r2SCAN+D3(BJ) predicts that W3Se5S [Cm] has a formation energy of -0.67 eV per atom.